r2SCAN-D4/SMD//B3LYP-D4 run on the aqueous cleavage of the Si-N bond of Si(NHSiH3)(NH2)2-NH2 (a cluster model of silicon nitride) by HF with H3O⁺, 3 further explicit waters, etchant at 1 mol/L, its parts already together, an alternative to the lowest path found, associative path (remark: this method missed its lab check; ωB97M-V's Si-N barriers are far below those from measured etch rates) finished: Gibbs energy barrier at 25 °C (largest rise from the reactants or any minimum reached first) = 33.4 kJ/mol
r2SCAN-D4/SMD//B3LYP-D4 run on Ge–Si bond cleavage in Ge(SiH3)(OH)2-SiH3 (a cluster model of SiGe) by F⁻ in aqueous solution, 1 further explicit water, etchant at 1 mol/L, an alternative to the lowest path found, associative path (remark: this method missed its lab check; with so few waters the separated reactants lie too high, so the etchant seems too reactive; ωB97M-V's barriers for Ge and SiGe are far above those from measured etch rates) finished: Gibbs energy barrier at 25 °C (largest rise from the reactants or any minimum reached first) = 90.1 kJ/mol
PBE0-D3(BJ)/SMD//B3LYP-D4 run on oxidation of the Si–C bond in low-k OSG (modeled as a SiF3-CH3 cluster) by H2SO5 in water, 3 further explicit waters, etchant at 1 mol/L, its parts already together, an alternative to the lowest path found, one-step oxidation (remark: this method missed its lab check) finished: Gibbs energy barrier at 25 °C (largest rise from the reactants or any minimum reached first) = 146.7 kJ/mol
r2SCAN-D4/SMD//B3LYP-D4 run on aqueous cleavage of the Si-H bond of Si-H on the dimer of a nine-atom cage cut from Si(100) and capped with H (a cluster model of silicon) by HF2⁻, 3 additional explicit water molecules, 1 M etchant, associative mechanism (remark: this method missed its lab check) finished: Gibbs energy barrier at 25 °C (largest rise from the reactants or any minimum reached first) = 96.3 kJ/mol, log10 of the Eyring rate per bond in s⁻¹ (25 °C, 1 mol/L of etchant) = -4.1
r2SCAN-D4/SMD//B3LYP-D4 run on the aqueous cleavage of the Si-O bond of SiF3-OB(OH)2 (a cluster model of borosilicate glass) by OH⁻, 3 further explicit waters, etchant at 1 mol/L, an alternative to the lowest path found, associative path (remark: this method missed its lab check) finished: Gibbs energy barrier at 25 °C (largest rise from the reactants or any minimum reached first) = 49.6 kJ/mol
ωB97M-V/SMD//B3LYP-D4 run on Ge(OSiH3)(SiH3)2-SiH3 + OH⁻(aq) (Ge–Si cleavage, cluster model of SiGe under native oxide), 3 additional explicit water molecules, 1 M etchant, associative mechanism (remark: this method missed its lab check; rough, as its top isn't a saddle; ωB97M-V's barriers for Ge and SiGe are far above those from measured etch rates) finished: Gibbs energy barrier at 25 °C (largest rise from the reactants or any minimum reached first) = 94.1 kJ/mol, log10 of the Eyring rate per bond in s⁻¹ (25 °C, 1 mol/L of etchant) = -3.7, log10 of the second-order Eyring rate constant per bond in L mol⁻¹ s⁻¹ (25 °C, dilute limit) = -3.7
ωB97M-V/C-PCM//B3LYP-D4 run on H2O2-induced oxidation in water of the In–P linkage in an In(OH)2(H2O)–PH2 cluster representing InP, 3 addl. explicit H2O, 1 M etchant, alt. path (not lowest found), stepwise oxidation (remark: this method missed its lab check; probably too high, as this functional overestimates saddles with a long O-O bond; the metal has fewer neighbors than in many solids, so may react far more easily than its film; the metal may hold too few waters; ωB97M-V's barriers on metals are below measured ones) finished: Gibbs energy barrier at 25 °C (largest rise from the reactants or any minimum reached first) = 146.6 kJ/mol
r2SCAN-D4/SMD//B3LYP-D4 run on aqueous Ge-Si scission with HF as the etching species (Ge(OH)3-SiH3 cluster for SiGe), 3 additional explicit water molecules, 1 M etchant, associative mechanism (remark: this method missed its lab check; ωB97M-V's barriers for Ge and SiGe are far above those from measured etch rates) finished: Gibbs energy barrier at 25 °C (largest rise from the reactants or any minimum reached first) = 158.6 kJ/mol, log10 of the Eyring rate per bond in s⁻¹ (25 °C, 1 mol/L of etchant) = -15.0
r2SCAN-D4/SMD//B3LYP-D4 run on aqueous cleavage of the Si-N bond of Si(NH2)2-NH in the ring Si(NH2)2NH(SiH2NH) (a cluster model of silicon nitride) by water, pure water, 3 explicit water molecules added, associative alternative to the lowest pathway identified (remark: this method missed its lab check; ωB97M-V's Si-N barriers are far below those from measured etch rates) finished: Gibbs energy barrier at 25 °C (largest rise from the reactants or any minimum reached first) = 56.3 kJ/mol
r2SCAN-D4/SMD//B3LYP-D4 run on reaction of HF with the hafnium silicate model compound HfF3-OSi(OH)3 to break the Hf–O bond under aqueous conditions, 1 M etchant, 3 extra explicit solvent waters, competing path to the lowest found, bond from metal to incoming group forms first (remark: this method missed its lab check; the metal has fewer neighbors than in many solids, so may react far more easily than its film; the metal may hold too few waters; ωB97M-V's barriers on metals are below measured ones; forms with a further bridge, which can be much lower, were left out) finished: Gibbs energy barrier at 25 °C (largest rise from the reactants or any minimum reached first) = 47.5 kJ/mol
r2SCAN-D4/SMD//B3LYP-D4 run on aqueous cleavage of the Si-O bond of Si(OH)2-O in the ring Si(OH)2O(Si(OH)2O)3 (a cluster model of SiO2) by water, associative pathway in pure water, 3 extra explicit H2O (remark: this method missed its lab check) finished: Gibbs energy barrier at 25 °C (largest rise from the reactants or any minimum reached first) = 79.4 kJ/mol, log10 of the Eyring rate per bond in s⁻¹ (25 °C, in pure water) = -1.1
DLPNO-CCSD(T)/CBS//B3LYP-D4 plus ωB97M-V/SMD solvation run on Si–C bond-breaking reaction between H2O and the organosilicate low-k model compound Si(OH)F2-CH3 in the aqueous phase, associative pathway in pure water, 3 extra explicit H2O (remark: this method missed its lab check) finished: Gibbs energy barrier at 25 °C (largest rise from the reactants or any minimum reached first) = 177.2 kJ/mol, log10 of the Eyring rate per bond in s⁻¹ (25 °C, in pure water) = -18.2
ωB97M-V/SMD//B3LYP-D4 run on the aqueous cleavage of the Si-N bond of Si(OH)3-NH2 (a cluster model of silicon nitride) by water (helped by acetic acid), 3 further explicit waters, etchant at 1 mol/L, an alternative to the lowest path found, associative path (remark: this method missed its lab check; ωB97M-V's Si-N barriers are far below those from measured etch rates) finished: Gibbs energy barrier at 25 °C (largest rise from the reactants or any minimum reached first) = 19.2 kJ/mol
r2SCAN-D4/SMD//B3LYP-D4 run on aqueous Ge-Si scission with HF as the etching species (GeH2(OH)-SiH3 cluster for SiGe), 3 additional explicit waters, etchant concentration 1 mol/L, associative mechanism, alternative to the lowest-energy path located (remark: this method missed its lab check; ωB97M-V's barriers for Ge and SiGe are far above those from measured etch rates) finished: Gibbs energy barrier at 25 °C (largest rise from the reactants or any minimum reached first) = 146.4 kJ/mol
r2SCAN-D4/SMD//B3LYP-D4 run on the aqueous oxidation of the Ge-Sn bond of GeH3-SnH3 (a cluster model of GeSn) by HO2⁻, 3 further explicit waters, etchant at 1 mol/L, an alternative to the lowest path found, multistep oxidation (remark: this method missed its lab check) finished: Gibbs energy barrier at 25 °C (largest rise from the reactants or any minimum reached first) = 68.7 kJ/mol
r2SCAN-D4/SMD//B3LYP-D4 run on the aqueous cleavage of the Ge-Ge bond of Ge(GeH3)3-GeH3 (a cluster model of germanium) by water, 3 further explicit waters, in pure water, direct path with no adduct (remark: this method missed its lab check; rough, as its top isn't a saddle; ωB97M-V's barriers for Ge and SiGe are far above those from measured etch rates) finished: Gibbs energy barrier at 25 °C (largest rise from the reactants or any minimum reached first) = 183.1 kJ/mol, log10 of the Eyring rate per bond in s⁻¹ (25 °C, in pure water) = -19.3
LC-ωPBE-D3(BJ)/SMD//B3LYP-D4 run on aqueous-phase attack of the HF2⁻ ion that cleaves the Si–N bond of SiF3-NH2 (a cluster representing silicon nitride), etchant conc. 1 M, 3 added explicit waters, 2nd alternate to the lowest path located, associative type (remark: this method missed its lab check; rough, as a constrained structure stands in for a saddle; ωB97M-V's Si-N barriers are far below those from measured etch rates) finished: Gibbs energy barrier at 25 °C (largest rise from the reactants or any minimum reached first) = 65.8 kJ/mol
ωB97M-V/SMD//B3LYP-D4 run on the aqueous cleavage of the Si-Si bond of Si(OH)3-SiH2OH (a cluster model of silicon) by OH⁻, 3 further explicit waters, etchant at 1 mol/L, associative path (remark: this method missed its lab check) finished: Gibbs energy barrier at 25 °C (largest rise from the reactants or any minimum reached first) = 45.2 kJ/mol, log10 of the Eyring rate per bond in s⁻¹ (25 °C, 1 mol/L of etchant) = 4.9, log10 of the second-order Eyring rate constant per bond in L mol⁻¹ s⁻¹ (25 °C, dilute limit) = 7.8
ωB97M-V/SMD//B3LYP-D4 run on HF-mediated hydrolytic cleavage of the Si–F bond of Si(OH)2F-F in water, 3 additional explicit water molecules, 1 M etchant, associative mechanism (remark: this method missed its lab check) finished: Gibbs energy barrier at 25 °C (largest rise from the reactants or any minimum reached first) = 57.2 kJ/mol, log10 of the Eyring rate per bond in s⁻¹ (25 °C, 1 mol/L of etchant) = 2.8, log10 of the second-order Eyring rate constant per bond in L mol⁻¹ s⁻¹ (25 °C, dilute limit) = 2.8
PBE0-D3(BJ)/SMD//B3LYP-D4 run on cleavage of the Ge–H bond in the SiGe cluster model GeH(SiH3)(OH)-H by aqueous F⁻, 3 additional explicit water molecules, 1 M etchant, associative mechanism (remark: this method missed its lab check; rough, as its top isn't a saddle; ωB97M-V's barriers for Ge and SiGe are far above those from measured etch rates) finished: Gibbs energy barrier at 25 °C (largest rise from the reactants or any minimum reached first) = 145.5 kJ/mol, log10 of the Eyring rate per bond in s⁻¹ (25 °C, 1 mol/L of etchant) = -12.7
PBE0-D3(BJ)/SMD//B3LYP-D4 run on Si–N bond cleavage in Si(CH3)3-NHSiH3 (a cluster model of SiCN) by F⁻ in aqueous solution, 3 more waters included explicitly, 1 mol dm⁻³ etchant, proceeds directly with no adduct (remark: this method missed its lab check; ωB97M-V's Si-N barriers are far below those from measured etch rates) finished: Gibbs energy barrier at 25 °C (largest rise from the reactants or any minimum reached first) = 105.8 kJ/mol, log10 of the Eyring rate per bond in s⁻¹ (25 °C, 1 mol/L of etchant) = -5.7
ωB97M-V/C-PCM//B3LYP-D4 run on reaction Sn(CH3)(OH)2-OSn(OH)2CH3 + H3PO4 (aqueous Sn–O cleavage, tin-oxo resist cluster model), pathway with the entering group first bound to the metal, at 1 M etchant with 3 more explicit waters (remark: this method missed its lab check; the metal has fewer neighbors than in many solids, so may react far more easily than its film; the metal may hold too few waters; ωB97M-V's barriers on metals are below measured ones; forms with a further bridge, which can be much lower, were left out) finished: Gibbs energy barrier at 25 °C (largest rise from the reactants or any minimum reached first, even off the path) = 22.4 kJ/mol, log10 of the Eyring rate per bond in s⁻¹ (25 °C, 1 mol/L of etchant) = 8.9
ωB97M-V/SMD//B3LYP-D4 run on aqueous Si-Ge scission with HF as the etching species (Si(GeH3)3-GeH3 cluster for SiGe), 3 additional explicit water molecules, 1 M etchant, associative mechanism (remark: this method missed its lab check; rough, as its top isn't a saddle; ωB97M-V's barriers for Ge and SiGe are far above those from measured etch rates) finished: Gibbs energy barrier at 25 °C (largest rise from the reactants or any minimum reached first) = 123.2 kJ/mol, log10 of the Eyring rate per bond in s⁻¹ (25 °C, 1 mol/L of etchant) = -8.8, log10 of the second-order Eyring rate constant per bond in L mol⁻¹ s⁻¹ (25 °C, dilute limit) = -8.8
r2SCAN-D4/SMD//B3LYP-D4 run on breaking of the Sn-O bond in a cluster model of SnO2, Sn(OH)3-OSn(OH)3, on reaction with OH⁻ in the aqueous phase, 1 further explicit water, etchant at 1 mol/L, hydrolysis (remark: this method missed its lab check; the metal has fewer neighbors than in many solids, so may react far more easily than its film; the metal may hold too few waters; with so few waters the separated reactants lie too high, so the etchant seems too reactive; ωB97M-V's barriers on metals are below measured ones; forms with a further bridge, which can be much lower, were left out) finished: Gibbs energy barrier at 25 °C (largest rise from the reactants or any minimum reached first) = 44.0 kJ/mol, log10 of the Eyring rate per bond in s⁻¹ (25 °C, 1 mol/L of etchant) = 5.1